compound & symmetry & theory & result \\
\hline
tetragonal BiPd₉Fe₂ & P4/mmm, no. 123 & GGA-PBEsol & electronic density of states near the Fermi level (within about 0.4 eV) 0.895 states/eV per atom; electron spin polarization in an energy window around EF -41.00 %; largest local spin magnetic moment μ_spin 3.386 μ_B \\
monoclinic PdTaTe₂ & P2₁/c, no. 14 & vdW-DF3-opt2 & electronic density of states near the Fermi level (within about 0.4 eV) 0.430 states/eV per atom \\